Calculated properties

[r2SCAN+rVV10] clean Cu(111) surface, reaction CoCp2 → C10H9Co* + H* (by C-H scission; CoCp2 = bis(cyclopentadienyl)cobalt) at a full inhibitor layer of butanethiol (bound by BuSH → C4H9S* + ½ H2; 6.1 per nm²), less one molecule per cell,, cell footprint 1.48 nm²: reacting C-H distance at the transition state = 1.69 Å, reacting H-Cu distance at the transition state = 1.58 Å, reacting C-Cu distance at the transition state = 2.05 Å
[r2SCAN+rVV10] bare W(110), reaction HfCp(NMe2)3 → C11H22HfN3* + H* (by C-H scission; HfCp(NMe2)3 = (cyclopentadienyl)tris(dimethylamido)hafnium) at a full inhibitor layer of benzenethiol (bound by PhSH → C6H5* + S* + ½ H2; 2.0 per nm²), 1.48 nm² cell: reacting C-H distance at the transition state = 1.58 Å, reacting H-W distance at the transition state = 1.99 Å, reacting C-W distance at the transition state = 2.98 Å
[r2SCAN+rVV10] bare Ru(0001), reaction Ru(EtCp)2 → C14H17Ru* + H* (by C-H scission; Ru(EtCp)2 = bis(ethylcyclopentadienyl)ruthenium) at a full inhibitor layer of isopropanol (bound by iPrOH → C3H7O* + ½ H2; 3.8 per nm²), less one molecule per cell,, 1.57 nm² cell (remark: the inhibitors move aside, over an unknown barrier): reacting C-H distance at the transition state = 1.41 Å, reacting H-Ru distance at the transition state = 1.67 Å, reacting C-Ru distance at the transition state = 2.11 Å
[r2SCAN+rVV10] clean Mo(110) surface, reaction Ru(tmm)(CO)3 → C7H5O3Ru* + H* (by C-H scission; Ru(tmm)(CO)3 = tricarbonyl(trimethylenemethane)ruthenium) at a full inhibitor layer of 3-hexyne (bound by hexyne → C6H9* + ½ H2; 3.3 per nm²), cell footprint 1.54 nm²: reacting C-H distance at the transition state = 1.54 Å, reacting H-Mo distance at the transition state = 1.78 Å, reacting C-Mo distance at the transition state = 2.28 Å
[r2SCAN+rVV10] bare Co(0001), reaction Ru(EtCp)2 → C14H17Ru* + H* (by C-H scission; Ru(EtCp)2 = bis(ethylcyclopentadienyl)ruthenium) at a full inhibitor layer of 3-hexyne (bound by hexyne → C6H9* + ½ H2; 3.4 per nm²), 1.47 nm² cell (remark: an unconfirmed saddle): reacting C-H distance at the transition state = 1.73 Å, reacting H-Co distance at the transition state = 1.57 Å, reacting C-Co distance at the transition state = 2.16 Å
[r2SCAN+rVV10] clean (100) surface of TiN, reaction Mo(cht)(CO)3 → C10H7MoO3* + H* (by C-H scission, on the surface's metal atoms; Mo(cht)(CO)3 = tricarbonyl(cycloheptatriene)molybdenum) at a full inhibitor layer of acetic acid (bound by AcOH → C2H3O2* + ½ H2; 5.6 per nm²), less one molecule per cell,, cell footprint 1.78 nm²: reacting C-H distance at the transition state = 1.75 Å, reacting H-Ti distance at the transition state = 1.73 Å, reacting C-Ti distance at the transition state = 2.32 Å